vdW-DF3-opt2 run on Se₂Si [Fdd2, #43], cell parameters taken from GeSe₂ finished: calculated smallest direct gap = 1.994 eV
MACE-MPA-0 (machine-learned potential) run on OScSe₂Y [P4/nmm, #129] finished: bulk modulus = 72 GPa
DFT (PBEsol) run on HgMn₃STe₃ [C2, #5] finished: volume = 27.5 Å³ per atom
r2SCAN+D3(BJ) run on Cs₂I₄Se [I4/mmm, #139] finished: lowest optical phonon at the zone centre (negative if imaginary) = 11.82 cm⁻¹, mean electronic relative permittivity = 3.753, long-wavelength refractive index (mean over directions) = 1.937